bare Cu(111) surface, reaction Zr(NMe2)4 → C8H23N4Zr* + H* (by C-H scission; Zr(NMe2)4 = tetrakis(dimethylamido)zirconium), surface cell area 0.88 nm² by rev-vdW-DF2//r2SCAN+rVV10 (remark: not checked against measurements) -> reaction energy (from the separated reactants to the adsorbed products, with the surface annealed) -0.93 eV
gaseous Rh(CO)3, name: tricarbonylrhodium by binary-encounter-Bethe (BEB) theory on Hartree-Fock orbitals with an ωB97M-V threshold (remark: not checked against measurements; Hartree-Fock's electronic state may differ from DFT's) -> total electron-impact ionization cross section at 8 eV 0.0293 Å², total electron-impact ionization cross section at 10 eV 0.233 Å², total electron-impact ionization cross section at 12 eV 0.721 Å², total electron-impact ionization cross section at 15 eV 1.74 Å², total electron-impact ionization cross section at 20 eV 3.60 Å², total electron-impact ionization cross section at 30 eV 7.50 Å²
fluorinated α-Al2O3(0001), with 15.3 F per nm², ligand transfer F* + Hacac → acac* + HF, which hands acac to a top Al atom (originally bonded to 3 O and 3 F), 1.37 nm² cell by r2SCAN+rVV10 (remark: the saddle may be that of another motion) -> Bader charge of the reacting Al atom at the transition state 2.63 e, Bader charge of the reacting F atom at the transition state -0.81 e, Bader charge of the reacting H atom at the transition state 0.78 e, Bader charge of the reacting O atom at the transition state -1.35 e
Ge(100)-(2×1), with one H on each dimer atom, reaction Ge-H* + BuSH → Ge-SBu* + H2 (BuSH = butanethiol), 1.28 nm² cell, gas at 10 Pa by transition-state theory on r2SCAN+rVV10 (remark: this method missed its lab check on sticking probabilities) -> log10 of the net rate per site in s⁻¹, ignoring competing reactions (150 °C) -15.3, log10 of the net rate per site in s⁻¹, ignoring competing reactions (250 °C) -12.4, log10 of the net rate per site in s⁻¹, ignoring competing reactions (350 °C) -10.5, log10 of the net rate per site in s⁻¹, ignoring competing reactions (450 °C) -9.0
amorphous SiO2 with 4.1 OH per nm², etch step (*O)2Si(OH)2 + H2O(g) → (*O)Si(OH)3 + *OH (H2O breaking the Si-O back bond, with a neighbouring group of the surface as the proton's relay; once the site has reacted with 1 H2O), at the Si that starts bonded to O at 1.61, O at 1.63, O at 1.63 and O at 1.63 Å, whose 1.63 Å bond breaks, 1.45 nm² cell by r2SCAN+rVV10 (remark: this method missed its lab check on barriers; one patch of a glass that a learned potential made; one site of one small amorphous model; the surface is metastable, as it has a lower form) -> activation barrier (from the adsorbed state) 1.87 eV, transition-state energy (relative to the separated reactants) 1.10 eV, reverse barrier 1.44 eV
4H-carborundum, Zn_Si, 4H polytype, charge 0, spin 1, on the hexagonal site of Si, about Cs symmetry, nucleus: Si with 4 C at 1.85 to 1.89 Å, 1.85 Å from the atom with the most spin, mean of 2 alike by HSE06 (remark: the isotropic part lacks core polarization) -> principal ²⁹Si hyperfine value (smallest in size) 10.2 MHz, principal ²⁹Si hyperfine value (middle in size) 11.3 MHz, principal ²⁹Si hyperfine value (largest in size) 11.5 MHz
amorphous-phase TiSi2O6, reaction Ti-O + H2O → Ti-OH + H-O of one molecule with one Ti-O bond, at one 2.18 Å bond picked for a low transition state and for a low product, with the attacked Ti bonded to 6 O, and the leaving O to 3 Ti at angles of 92° and 98° to the bond, with the molecule beside it, before it reacts by r2SCAN+rVV10 (remark: a learned potential made the glass; other bonds change too) -> Bader charge of the attacked Ti 2.29 e, Bader charge of the leaving O -1.09 e, Bader charge of the molecule's O -1.32 e, Bader charge of the transferred H 0.68 e
surface reaction NH2* + O* ⟶ NH* + OH* on the Ni(111) slab by rev-vdW-DF2 (remark: this method missed its lab check) -> activation barrier from the separately adsorbed reactants 1.00 eV
H/Si(001)-(2×1) with rebonded SB-type steps, reaction AsH3(g) + H* → AsH2* + H2(g) (exchange with a surface group; the two bonds swap partners) at a surface Si atom that is rebonded to a step, 4.73 nm² supercell by rev-vdW-DF2//r2SCAN+rVV10 (remark: not checked against measurements; a lower path may exist) -> activation barrier (from the adsorbed state) 1.94 eV, transition-state energy (relative to the separated reactants) 1.70 eV, reverse barrier (from the adsorbed products) 2.18 eV, overall barrier (largest rise from any state to a later one, desorption included) 1.94 eV
(0001)-oriented wurtzite GaN between short-circuited titanium-terminated TiN(111) electrodes, 8 cation monolayers, single-domain state, abrupt contacts to rs-TiN strained onto the film by r2SCAN+rVV10 (remark: not checked against measurements; the electrode is strained by up to 6.6%; carriers spilled into the film in r2SCAN+rVV10, so barriers and fields reflect a pinned band edge, not the interface) -> out-of-plane zero-field polarization of the structure in the film's middle (counted from the layered hexagonal structure) 135.6 μC/cm², electric displacement field in the film's middle 137.9 μC/cm²
amorphous In-Ga-Zn oxide (In:Ga:Zn = 1:1:2), In atom (with a share of the trapped electrons; neighbours O at 2.10, 2.21, 2.22 and 2.64 Å; nearest metal Zn at 2.60 Å; 1.75 Å from the defect) at an O vacancy holding one H (charge -1; as H on metal; the missing O was bonded to 2 Ga and 1 Zn; nearest metals In at 1.8 Å, Zn at 2.1 Å, Ga at 2.7 Å, In at 3.0 Å and Ga at 3.1 Å) by HSE06 ΔSCF on r2SCAN geometries (remark: not checked against measurements; a learned potential made the glass; it may ionize in a larger cell; metals trap two of the electrons, and in HSE06 such forms are almost never as stable as charge +1; without the cell's charged background, about 0.2 eV higher per unit of positive charge) -> core-level In 3d binding-energy shift (relative to its element's mean in the defect-free film) -0.73 eV
CH3N(CH3)CH2CHN(CH3)CH3 adsorbed on Al/Ni-terminated NiAl(110) by RPBE//rev-vdW-DF2 (remark: the same calculation in rev-vdW-DF2 missed its lab check) -> formation energy (against CH4(g), NH3(g) and H2(g)) 7.97 eV
bare Pt(111) as against amorphous SiO2 with 4.1 × 10¹⁴ OH/cm², initial uptake of HfCl4 after the inhibitor acetylacetone (enol) (100 Pa; a layer with a one-molecule gap in each cell wherever it stays), p_precursor = 10 Pa by transition-state theory on optB88-vdW//r2SCAN+rVV10 (no better than guessing on published processes) (remark: r2SCAN+rVV10 missed its lab check on sticking probabilities; first steps on ideal surfaces, not a film's selectivity; one patch of a glass that a learned potential made; the limits are for a further step that takes 1 s or no time; the slab has a lower form; this approach missed its lab check on selectivity; uptake on Pt(111) may be too high) -> lower limit of log10 of the uptake rate on Pt(111) over that on SiO2 (250 °C) -3.6, lower limit of log10 of the uptake rate on Pt(111) over that on SiO2 (350 °C) -5.6, upper limit of log10 of the uptake rate on Pt(111) over that on SiO2 (250 °C) 0.0, upper limit of log10 of the uptake rate on Pt(111) over that on SiO2 (350 °C) 0.1
La,Ga-codoped polar orthorhombic (Pca2_1) ZrO2 with La on 6.25% and Ga on 6.25% of the cation sites and compensating vacancies on 3.12% of the O sites, cell and ions relaxed to zero stress, single Zr28La2Ga2O62 SQS cell by r2SCAN+rVV10 (remark: not checked against measurements; the polar phase is strongly distorted) -> Hill bulk modulus 187 GPa, Hill shear modulus 66 GPa
W(110)/amorphous HfO2/W(110) MIM structure, interface (2) by r2SCAN (remark: one small model of the interface) -> areal density of W-Hf bonds from electrode to oxide 4.4 per nm², mean length of W-Hf bonds from electrode to oxide 3.09 Å, areal density of W-O bonds from electrode to oxide 13.2 per nm², mean length of W-O bonds from electrode to oxide 2.23 Å
amorphous Si3N4 with 4.3 NH2 and 4.3 NH per 100 Å² of surface, reaction N-H* + WCl5 → N-WCl4* + HCl, 1.16 nm² slab cell, gas phase at 10 Pa by transition-state theory on optB88-vdW//r2SCAN+rVV10 (remark: r2SCAN+rVV10 missed its lab check on sticking probabilities; includes a surface proton's move; its edge-sharing tetrahedra may be unusually reactive; one patch of a glass that a learned potential made; other bonds change too; the slab has a lower form) -> Arrhenius activation energy of the reaction from the adsorbed state (250 °C) 0.74 eV, log10 of the rate constant of the reaction from the adsorbed state in s⁻¹ (250 °C) 5.8
the gas-phase dissociation Rh(MeCp)(C4H6) → Rh(MeCp) + 1,3-C4H6, ligand: butadiene by PBE0-D3(BJ)//ωB97X-D3(BJ) (remark: not checked against measurements) -> bond dissociation energy at 0 K 3.35 eV
free pair of neutral xenon and gold atoms, lowest-lying state found, taken as positive with the positive pole at Au by scalar-relativistic r2SCAN -> dipole moment (2.6 Å apart) -2.44 D, dipole moment (2.8 Å apart) -2.08 D
AlN(10-10), with one NH2 on each top Al and one H on each top N, band of the antisymmetric N-H stretch of weakly hydrogen-bonded NH2 bonded to Al (one mode per cell) at the reacting site after the step N-H* + Hf(NMe2)4 → N-Hf(NMe2)3* + HNMe2, 0.9 nm² cell by rev-vdW-DF2 (remark: not checked against measurements; the product may have lower forms) -> infrared intensity (per cell, field normal to the surface) 0.2 km/mol
zirconium-doped HfO2, orthorhombic, space group Pbcn (No. 60), 50% cation-site doping, cell and ions relaxed to zero stress, single Hf16Zr16O64 SQS cell by LDA -> shortest edge of the pseudocubic cell 4.941 Å, middle edge of the pseudocubic cell 5.136 Å, longest edge of the pseudocubic cell 5.596 Å
the transition state of the gas-phase reaction MoF6 + Si(OH)(NH2)3 → Mo(OSi(NH2)3)F5 + HF, singlet path; second reactant: a molecular model of a silanol on nitride; surface modeled: silicon nitride by ωB97X-D3(BJ) -> H-F distance (forming bond) 1.11 Å, H-F Mayer bond order (forming bond) 0.55
bare Mo(110), C atom (in CH3; bonded to 3 H, and to 3 Mo of the surface; one of 3 alike) of the adsorbed product of the step AlMe* → Al* + Me* (earlier: AlMe3 monomer dissociates at its bond to Me, then the fragment gives Me to the face), coverage 0.89 per nm² by r2SCAN ΔSCF on r2SCAN+rVV10 geometries (remark: its lab check passed, but had no case like this; the product may have lower forms) -> core-level C 1s binding energy (from the Fermi level, calibrated to one measured line) 284.25 eV
SiH4 on chlorinated monoclinic HfO2(-111) with 2.3 terminal and 6.9 bridging Cl per nm², undissociated, 0.76 molecules/nm² by r2SCAN+rVV10 (remark: not checked against measurements) -> adsorption energy (negative if bound) -0.18 eV
gas-phase dissociative ionization e⁻ + SiH3(dmp) → SiH3 + dmp⁺ (rearranged) + 2 e⁻, dmp: 3-dimethylaminopropyl by ωB97M-V//ωB97X-D3(BJ) (remark: not checked against measurements) -> thermochemical threshold energy at 0 K 8.66 eV